Calculated properties

The reaction Zn-O-H* + AlMe3 → Zn-O-AlMe2* + CH4 (next cycle's ligand exchange; following O-H* + ZnMe2 → O-ZnMe* + CH4 and then O-ZnMe* + H2O → O-Zn(OH)* + CH4; the grafted Zn is bonded to one O and one OH of the surface) on hydroxylated α-cristobalite SiO2(101) (single silanols, 4.9 OH/nm²) (in-plane supercell area of 1.63 nm²) was studied in r2SCAN+rVV10, where its saddle-point distance R(H···C) of the bond formed in the reaction equals 1.50 Å, its saddle-point distance R(Al···O) of the bond formed in the reaction equals 1.84 Å, its TS bond length of the scissile O-H bond equals 1.18 Å, its TS bond length of the scissile Al-C bond equals 2.12 Å and its lower bound on the magnitude of the TS imaginary frequency equals 1111 cm-1.

The reaction O-H* + O-AlMe2* → (O)2AlMe* + CH4 (later ligand exchange; following O-H* + AlMe3 → O-AlMe2* + CH4; the grafted Al is bonded to one O and one OH of the surface) on hydroxylated monoclinic HfO2(-111), with 2.3 terminal OH and 2.3 bridging OH per nm² (1.31 nm² cell) was studied in r2SCAN+rVV10, where its saddle-point distance R(H···C) of the bond formed in the reaction equals 1.43 Å, its TS bond length of the scissile O-H bond equals 1.26 Å, its TS bond length of the scissile Al-C bond equals 2.12 Å and its lower bound on the magnitude of the TS imaginary frequency equals 1337 cm-1.